When Co replacing Ni in Zr₂NiAl₈ intermetallic (P4/mmm, #123) (1 in 4) is calculated with mBEEF, the density of states within about 0.4 eV of the Fermi level is 0.357 states/eV per atom. When a neutral Ta vacancy (site 1 of 2) in Ta₃V₂N₅ (tantalum vanadium nitride) (P6̄m2, #187) (40-atom cell) is calculated with TASK, the density of states within about 0.4 eV of the Fermi level is 0.160 states/eV per atom. When a neutral N vacancy (site 3 of 3) in TaW₄N₅ (tantalum tungsten nitride) (P6̄m2, #187) (40-atom cell) is calculated with HSEsol, the density of states within about 0.4 eV of the Fermi level is 0.339 states/eV per atom. When LaRuIn5 (P4/mmm) is calculated with HISS, the density of states within about 0.4 eV of the Fermi level is 0.333 states/eV per atom.